At the r2SCAN level, InTaNi2 in P4/mmm (on the lattice of AlTaNi2) shows a compression modulus of 298 GPa.